Calculated properties

DFT (r2SCAN) run on Ti2Rh9Cu (space group P4/mmm) finished: width of hyperbolic range = 0.00 eV, mean interband ε2 from 800 to 2500 nm = 75
r2SCAN+rVV10 run on Ni2PTe2 (space group P63/mmc) finished: width of hyperbolic range = 0.64 eV, mean interband ε2 from 800 to 2500 nm = 23
DFT (r2SCAN) run on BaCuZn (space group C2/m) finished: width of hyperbolic range = 0.00 eV, mean interband ε2 from 800 to 2500 nm = 36
DFT (r2SCAN) run on Sr3Pt4Zn7 (space group C2/m) finished: width of hyperbolic range = 0.00 eV, mean interband ε2 from 800 to 2500 nm = 44
DFT (r2SCAN) run on CaFe3Si2 (space group P6/mmm) finished: width of hyperbolic range = 0.00 eV, mean interband ε2 from 800 to 2500 nm = 40
DFT (r2SCAN) run on Nb12In3Si (space group Pmmm) finished: width of hyperbolic range = 0.00 eV, mean interband ε2 from 800 to 2500 nm = 47
DFT (r2SCAN) run on Y2NiPd (space group P21/m) finished: width of hyperbolic range = 0.00 eV, mean interband ε2 from 800 to 2500 nm = 28
DFT (r2SCAN) run on Sr2NiCu3Ge4 (space group P-4m2) finished: width of hyperbolic range = 0.00 eV, mean interband ε2 from 800 to 2500 nm = 33
DFT (r2SCAN) run on KSn2 (space group P63/mmc) finished: width of hyperbolic range = 0.00 eV, mean interband ε2 from 800 to 2500 nm = 41
DFT (r2SCAN) run on Zr3Pd2Zn4 (space group Cccm) finished: width of hyperbolic range = 0.00 eV, mean interband ε2 from 800 to 2500 nm = 48
DFT (r2SCAN) run on Cu8Zn2Ga (space group C2/m) finished: width of hyperbolic range = 0.00 eV, mean interband ε2 from 800 to 2500 nm = 20
DFT (r2SCAN) run on Ni9AlGe2 (space group P4/mmm) finished: width of hyperbolic range = 0.00 eV, mean interband ε2 from 800 to 2500 nm = 63